First-principles data

- AgBr (100) on an AlAs (100) substrate: r2SCAN+rVV10 work per unit area to separate the interface into two free surfaces 0.992 J m⁻², minimum distance across the interface d_min 2.59 angstrom, interface dipole potential step ΔV -1.38 eV